Simulation summary

According to rVV10, In5AlP4As2 (space group #156) has a formation energy per atom of -0.26 eV atom⁻¹.
At the LDA level, PbHg2SSe2 (space group #36) (remark: doubtful: it includes the strain energy of another functional's geometry) shows a formation energy per atom of -0.23 eV atom⁻¹.